Computed values

| compound | symmetry | functional | remark | net magnetic moment μ [μB/atom] |
|---|---|---|---|---|
| In2GeCl6 | Fm-3m | r²SCAN+rVV10 | - | 0.00 |
| Sr3DyMn2O8 | Amm2 | DFT (r2SCAN) | 4f moments left out; the magnetic order is undecided | 0.50 |
| WNiB | Pnma | DFT (r2SCAN) | - | 0.00 |
| Ti2Nb2C3Br2 | P-3m1 | vdW-DF3-opt2 | - | 0.00 |
| Ca7(CN2)3F8 | P21/m | r²SCANh | - | 0.00 |
| KBaSnNb3O9 | P3m1 | DFT (r2SCAN) | - | 0.00 |
| Al2Te3 | P31 | hybrid DFT (HSE06) | - | 0.00 |
| MgCu4As2 | P42/mnm | DFT (r2SCAN) | - | 0.00 |
| AgTaTe2 | P63mc | r²SCAN+rVV10 | - | 0.00 |
| Mg2HfIr2Ag | P-3m1 | DFT (r2SCAN) | - | 0.00 |
| 211 MAX phase Nb2AlC | - | DFT (r2SCAN) | - | 0.00 |
| La2O | P4/mmm | DFT (r2SCAN) | - | 0.00 |